First-principles data

Task: estimate the SOGGA result for a sheet of CaTlI3 (P21/m) (4 layers).
Answer: valence band maximum below the vacuum level 5.79 eV

Task: estimate the rev-vdW-DF2 result for a CuScSrSeTe$_2$(110) slab (Cmcm) (7.9 Å thick).
Answer: valence band maximum below the vacuum level 4.86 eV

Task: estimate the LDA result for an Al$_3$PAs$_2$(010) slab (Imm2) (11.9 Å thick).
Answer: valence band maximum below the vacuum level 5.60 eV

Task: estimate the r²SCAN result for a BiSrLi(100) slab (Pnma) (16.2 Å thick).
Answer: valence band maximum below the vacuum level 3.80 eV

Task: estimate the HSE06+D3(BJ) result for a sheet of TiMo4S8Se2 (Cm) (1 layer) (remark: doubtful).
Answer: valence band maximum below the vacuum level 5.96 eV

Task: estimate the HSE result for an AgSbS(100) slab (Pnma) (6.2 Å thick).
Answer: valence band maximum below the vacuum level 5.17 eV

Task: estimate the LDA result for an ordered Ga$_{0.4}$Al$_{0.6}$P(100) slab (C2) (17.3 Å thick).
Answer: valence band maximum below the vacuum level 5.35 eV

Task: estimate the r2SCAN+D3(BJ)-ATM result for an ordered Sr$_{0.2}$Ca$_{0.8}$O(010) slab (C2/m) (6.8 Å thick).
Answer: valence band maximum below the vacuum level 3.66 eV

Task: estimate the r2SCAN+SOC result for the (11-20) surface of Ca2AgAuAs2 (P-6m2) (8.8 Å film).
Answer: valence band maximum below the vacuum level 4.24 eV

Task: estimate the r2SCAN+SOC result for the (010) surface of BaScAuSe3 (P21/m) (8.1 Å film).
Answer: valence band maximum below the vacuum level 5.00 eV

Task: estimate the LDA result for the (110) surface of AgAsO3 (C2/m) (4.1 Å film).
Answer: valence band maximum below the vacuum level 6.55 eV

Q: What does GGA-PBEsol give for a TaGaBaO$_5$(110) slab (C2/c) (10.7 Å thick)?
A: The valence band maximum below the vacuum level is 5.48 eV.

Q: What does HSE give for a RhSr$_2$BaO$_5$(100) slab (Immm) (3.8 Å thick)?
A: The valence band maximum below the vacuum level is 3.56 eV.

Q: What does mBEEF give for an Ag$_2$CaSe$_2$(11-20) slab (P-3m1) (4.3 Å thick)?
A: The valence band maximum below the vacuum level is 5.12 eV.

Task: estimate the r²SCAN result for the (11-20) surface of RbCdInCl6 (P312) (6.7 Å film).
Answer: valence band maximum below the vacuum level 7.82 eV

Q: What does HISS give for an ordered PbS$_{0.5}$Te$_{0.5}$(001) slab (C2/m) (14.3 Å thick)?
A: The valence band maximum below the vacuum level is 4.48 eV.

Q: What does LDA give for the (100) surface of Mg2Zn3S5 (Imm2) (7.7 Å film)?
A: The valence band maximum below the vacuum level is 6.26 eV.

Q: What does HSE give for a Cu$_2$TlKCl$_4$(010) slab (I222) (18.4 Å thick)?
A: The valence band maximum below the vacuum level is 6.79 eV.

Task: estimate the HLE16 result for a two-dimensional structure of PtHf$_3$S$_8$.
Answer: valence band maximum below the vacuum level 7.95 eV

Task: estimate the TPSS result for an ordered Cd$_{0.5}$Hg$_{0.5}$O(11-20) slab (R-3m) (3.5 Å thick).
Answer: valence band maximum below the vacuum level 5.70 eV

Q: What does MGGAC give for a Zn$_3$Cd$_2$MgS$_6$(10-10) slab (P31m) (11.7 Å thick)?
A: The valence band maximum below the vacuum level is 6.77 eV.

Task: estimate the r2SCAN+rVV10 result for a Ru$_2$Ag$_3$LiO$_6$(010) slab (C2/m) (4.4 Å thick).
Answer: valence band maximum below the vacuum level 5.66 eV

Q: What does r²SCAN give for an ordered Cs$_{0.5}$K$_{0.5}$NaTe(10-10) slab (P-3m1) (18.5 Å thick)?
A: The valence band maximum below the vacuum level is 4.16 eV.

Task: estimate the GGA-PBEsol result for a Sn$_4$CdSe$_5$(100) slab (I4/m) (9.3 Å thick).
Answer: valence band maximum below the vacuum level 4.33 eV